compound	symmetry	method	result
Mn5Cr3O16	Cm	r²SCAN+U	electron effective mass along [010] 2.7 m0; electron effective mass at 19° from the normal to the ab plane 4.1 m0; me* (19° from [100]) 5.4 m0
hcp argon	-	r²SCAN+rVV10	principal component of the electric field gradient at the argon site 0.00 ×10²¹ V/m²
Y₄SbPTe₂	No. 10	r²SCAN+rVV10	reflectance at 450 nm 30 %; reflectance at 550 nm 28 %; reflectance at 633 nm 26 %; reflectance at 650 nm 26 %
SrPtGe	No. 187	DFT-r2SCAN	DOS(EF) (with SOC) 0.72 per eV per atom